First-principles data

Within r2SCAN-D4//ωB97X-D3(BJ), the gas-phase dissociative ionization e⁻ + RuI2(CO)4 → RuI(CO)4 + I⁺ + 2 e⁻ (remark: not checked against measurements; includes a large, rough spin-orbit shift) is found to have a thermochemical threshold energy at 0 K of 12.44 eV.

SiC (space group #186) (4H, uniaxial tensile stress along [101̄1]) was studied in r2SCAN meta-GGA, where its distance between the Si-C neighbours that the load stretches most (at 12.5% tensile strain) equals 2.047 Å, its distance between the Si-C neighbours that the load stretches most (at 15% tensile strain) equals 2.097 Å, its distance between the Si-C neighbours that the load stretches most (at 17.5% tensile strain) equals 2.158 Å, its distance between the Si-C neighbours that the load stretches most (at 19.1% tensile strain) equals 2.226 Å and its distance between the Si-C neighbours that the load stretches most (at 20% tensile strain) equals 2.267 Å.

Within LAK on r2SCAN geometries, an O atom (bonded to 1 In and 3 Zn; 3.75 Å from the defect) at an O vacancy holding two H (charge +2; as one H on metal and a hydroxyl; the missing O was bonded to 1 In and 3 Zn; nearest metals Zn at 2.0 Å, Zn at 2.3 Å, Zn at 2.4 Å, In at 2.4 Å and Zn at 3.2 Å) in amorphous ternary oxide containing indium and zinc in a mole ratio of 1 to 3 (remark: such values missed their lab check; a learned potential made the glass) is found to have a quadrupole coupling C_Q of ¹⁷O of 1.89 MHz.

Within DFT (PBEsol), the band of the antisymmetric Si-C stretch of CH3 bonded to Si (mixed with the rock of CH3 bonded to Si; one mode per cell) at the reacting site after the step O-H* + SiMe3(NMe2) → O-SiMe3* + HNMe2 on hydroxylated wz-ZnO(0001) with 5.6 OH per nm² in bridging positions (1.1 nm² per periodic cell) (remark: not checked against measurements; the slab has an unscreened polarization field; the product may have lower forms) is found to have an infrared intensity (per cell, field normal to the surface) of 0.1 km/mol.

Within r2SCAN+rVV10, an N atom (bonded to O, and to Ru of the surface) of intact adsorbed NO on bare RuAl(110) (coverage 1.00 per nm²) (remark: at best metastable, as a reacted form is lower) is found to have a bond length N-O of 1.16 Å, a bond length N-Ru (to the surface) of 1.76 Å and a height above the adsorbate-free surface's top heavy atom of 2.1 Å.

Al₂Fe₃Si₄ (space group #63) (r2SCAN-relaxed structure, a < c < b) was studied in LAK + Boltzmann transport with a constant mean free path (remark: not checked against measurements), where its transverse orbital magnetoresistance Δρ/ρ (averaged over three axes, with field times mean free path at 100 T nm) equals 0.50 %, its transverse orbital magnetoresistance Δρ/ρ (averaged over three axes, with field times mean free path at 1000 T nm) equals 34 %, its longitudinal orbital magnetoresistance Δρ/ρ (averaged over three axes, with field times mean free path at 100 T nm) equals 0.12 % and its longitudinal orbital magnetoresistance Δρ/ρ (averaged over three axes, with field times mean free path at 1000 T nm) equals 4.4 %.

the gas-phase dissociation APTES → CH3CH2OSi(CH2CH2)(OCH2CH3)2 + CH2NH2 (parent molecule: (3-aminopropyl)triethoxysilane) was studied in PBE0-D3(BJ)//ωB97X-D3(BJ) (remark: not checked against measurements), where its bond dissociation energy at 0 K equals 3.23 eV.

Within r2SCAN meta-GGA, an In atom (with a share of the trapped electrons; neighbours O at 2.13, 2.13, 2.27, 2.48 and 2.59 Å; nearest metal Zn at 2.86 Å; 4.5 Å from the defect) at interstitial H (charge -1; as a hydroxyl; nearest metals Zn at 2.4 Å, Ga at 2.5 Å, Ga at 2.6 Å, In at 2.8 Å and Ga at 2.8 Å) in amorphous In-Ga-Zn oxide (In:Ga:Zn = 2:1:2) (remark: a learned potential made the glass; the structure isn't a minimum in HSE06; it may ionize in a larger cell; metals trap two of the electrons, and in HSE06 such forms are almost never as stable as charge +1; includes a lasting rearrangement of the glass) is found to have a gain of s electrons in the atom's sphere (relative to the same atom without the defect) of 0.12.